* uncovered, distorted (100) face of TaN in its cubic phase, surface Ta atom (bonded to H and 5 N; 0.5 Å below the adsorbate-free surface's top heavy atom; one of 3 alike) beside reacted trisilylamine (split into SiH2 (on N and Ta), 3 × H (on Ta) and H4NSi2 (on N and Ta)), 0.65 nm⁻² coverage: PBEsol ΔSCF on r²SCAN+rVV10 geometries (remark: its lab check passed, but had no case like this; the thin slab distorts; the surface is metastable, as it has a lower form; the slab is probably too thin, so it may be 0.4 eV off; other products may be lower) tantalum 4f7/2 core-electron binding energy shift (ΔCEBE) from the same level in the substrate -0.46 eV